formula; symmetry; case; functional; result
MgLi₂Br₂Cl₂; Cmmm, No. 65; -; BLYP; "average high-frequency dielectric constant 3.062; n_avg (long-wavelength limit, mean over directions) 1.750"
SrHOBr; P3m1, No. 156; -; DFT (r2SCAN); "average high-frequency dielectric constant 2.977; n_avg (long-wavelength limit, mean over directions) 1.725; n_e − n_o -0.041"
MgSeO₄; I-4, No. 82; -; r²SCAN+D4; "average high-frequency dielectric constant 2.111; n_avg (long-wavelength limit, mean over directions) 1.453; n_e − n_o 0.004"
β-NaFeO2-type MgSiN₂; -; +2.4% uniaxial strain along [100]; r²SCAN+D3(BJ); "average high-frequency dielectric constant 4.085; n_avg (long-wavelength limit, mean over directions) 2.021"